At the ωB97M-V//ωB97X-D3(BJ) level, the gas-phase dissociative ionization e⁻ + Zn(SMe) → Zn + SMe⁺ + 2 e⁻ (remark: not checked against measurements) shows a thermochemical threshold energy at 0 K of 10.10 eV.
According to PBE0-D3(BJ)//ωB97X-D3(BJ), the gas-phase dissociative electron attachment e⁻ + RuO2 → RuO + O⁻ (remark: not checked against measurements) has a thermochemical threshold energy at 0 K of 3.59 eV.
At the r2SCAN-D4//ωB97X-D3(BJ) level, the ionizing collision of an electron with a free BrCN molecule producing CN + Br⁺ + 2e (parent molecule: cyanogen bromide) shows a thermochemical threshold energy at 0 K of 15.65 eV.
At the ωB97M-V//ωB97X-D3(BJ) level, the gas-phase dissociative ionization e⁻ + Zn(iPr) → Zn + iPr⁺ + 2 e⁻ (remark: not checked against measurements) shows a thermochemical threshold energy at 0 K of 7.50 eV.
At the r2SCAN-D4//ωB97X-D3(BJ) level, dissociative electron capture by RuCl yielding Ru⁻ + Cl in the gas phase (remark: not checked against measurements; includes a large, rough spin-orbit shift; an atom's spin-orbit lowering may be too small) shows a thermochemical threshold energy at 0 K of 2.92 eV.
According to B2GP-PLYP-D3(BJ)//ωB97X-D3(BJ), the gas-phase dissociative ionization e⁻ + MoCl5(OH) → MoCl4(OH)⁺ + Cl + 2 e⁻ (remark: not checked against measurements) has a thermochemical threshold energy at 0 K of 10.26 eV.
At the B2GP-PLYP-D3(BJ)//ωB97X-D3(BJ) level, the dissociative attachment of a free electron to AlCl2(OCH2CF3) (gas phase, products AlCl(OCH2CF3)⁻ and Cl) (remark: not checked against measurements) shows a thermochemical threshold energy at 0 K of 2.77 eV.
At the ωB97M-V//ωB97X-D3(BJ) level, the gas-phase dissociative electron attachment e⁻ + SnMe3(OMe) → SnMe2(OMe)⁻ + CH3 (remark: not checked against measurements) shows a thermochemical threshold energy at 0 K of 1.00 eV.
According to B2GP-PLYP-D3(BJ)//ωB97X-D3(BJ), ion-pair production in the gas phase (e + RuCl2(CO)3 → RuCl(CO)3⁺ + Cl⁻ + e) (remark: not checked against measurements) has a thermochemical threshold energy at 0 K of 7.56 eV.
According to B2GP-PLYP-D3(BJ)//ωB97X-D3(BJ), the gas-phase ion-pair formation e⁻ + Ru(allyl)Br(CO)2 → Ru(allyl)Br(CO)⁻ + CO⁺ + e⁻ (remark: not checked against measurements) has a thermochemical threshold energy at 0 K of 13.56 eV.
At the B2GP-PLYP-D3(BJ)//ωB97X-D3(BJ) level, the gas-phase ion-pair formation e⁻ + GeF4(OMe2) → GeF4⁻ + Me2O⁺ + e⁻ (remark: not checked against measurements) shows a thermochemical threshold energy at 0 K of 8.91 eV.
According to ωB97M-V//ωB97X-D3(BJ), the gas-phase dissociative electron attachment e⁻ + GaF3(SMe2) → GaF3⁻ + Me2S (remark: not checked against measurements) has a thermochemical threshold energy at 0 K of -0.53 eV.